crystal & space group & functional & remark & energy of mixing from SiSb2O7 and SiAs2O7 in the P63/m structure [meV/atom] \\
\hline
Si2Sb3AsO14 & P3 & HSEsol & doubtful: it includes the strain energy of another functional's geometry & 9.574 \\